{"formula": "2H-MoTe2", "sg": "P6_3/mmc", "case": "Pd substitutional on Mo (Pd_Mo)", "xc": "HSE", "remark": "this charge state isn't settled", "Pd–Te nearest-neighbour bond length for charge -2 [Å]": 2.57, "Pd dopant offset from the lattice site at q = -2 [Å]": 0.76}